Simulation summary

1. Y2TiPd3Ga4 (No. 115): DFT (r2SCAN) bulk modulus B 112 GPa
2. Y4RhTe2S (No. 10): r2SCAN+rVV10 volume per atom 25.8 Å³ per atom